Simulation summary

At the rev-vdW-DF2 level, the reaction Ni(tmeda)Cl2(g) + chd(g) → Ni(s) + tmeda(g) + C6H6(g) + 2 HCl(g) (chd: 1,3-cyclohexadiene, tmeda: tetramethylethylenediamine) (remark: this method missed its lab check, putting depositions too far uphill) shows a reaction energy without zero-point or thermal corrections of 0.46 eV, a ΔG at 200 °C with each gas at 1 bar of -1.27 eV, a ΔG at 300 °C with each gas at 1 bar of -1.57 eV and a ΔG at 400 °C with each gas at 1 bar of -1.87 eV.